Computed values

Crystal; Space group; Functional; Remark; Result
tetragonal K2Cs2OI2; I4/mmm; HLE16; doubtful; hole effective mass m_h* harmonically averaged over directions 3.112 mₑ
monoclinic Os2Ca2Ge2C; C2/m; PBEsol; -; mean density of states in a window of roughly ±0.2 eV centred on E_F 0.346 states/eV per atom
MgSnO3; R3c; rSCAN; -; formation energy -2.4 eV/atom
pyrite-type GeN2; Pa-3; LDA; -; computed band-gap energy 2.5 eV
tetragonal YBa3; P4/mmm; PBEsol; doubtful; ⟨v_F⟩ 2.395 10⁵ m/s
tetragonal ZnAg2Cl4; I-42m; GFN1-xTB (tight binding); -; "Hill-averaged shear modulus G_H 3.23 GPa; polycrystalline Young's modulus (Hill) 9.09 GPa; elastic constant C11 18.14 GPa; elastic constant C12 15.32 GPa; elastic constant C13 15.34 GPa"
orthorhombic BiZnCaSrAs; Cmc2_1; HSE06; doubtful: it includes the strain energy of another functional's geometry; SrCaZnAs2–SrCaZnBi2 mixing energy (Cmc21 endmembers as reference) 5.073 meV atom⁻¹
tetragonal ZnPd6Nb; P4/mmm; PBEsol; -; cell volume per atom 15 Å³ per atom
YAgTe2; P-421m; PET-MAD-S 1.6 (machine-learned potential); -; cell volume per atom 30 Å³ per atom
monoclinic ZnSr2Ge3; Cm; r2SCAN; doubtful: it relaxed to a cell whose proportions differ from the given one's by over 8%; mean density of states in a window of roughly ±0.2 eV centred on E_F 0.168 states/eV per atom
tetragonal PdRuAs; P4/nmm; SOGGA11; -; K_0 142 GPa
rhombohedral Zn2Mg2BeTe5; R3m; HISS; -; CBM effective mass 0.17 mₑ